Calculated properties

## orthorhombic CaPb<sub>2</sub>Te<sub>2</sub>Se [Immm]
DFT-r2SCAN results
aggregate shear-wave velocity V<sub>S</sub>: 1.957 km/s
elastic Debye temperature θ<sub>D</sub>: 203.0 K

## triclinic MgCdZnSe<sub>2</sub>S [P1], P1 ordered phase, 56% dissimilar pairs
SevenNet-l3i5 (machine-learned potential) results
aggregate shear-wave velocity V<sub>S</sub>: 1.983 km/s
elastic Debye temperature θ<sub>D</sub>: 225.6 K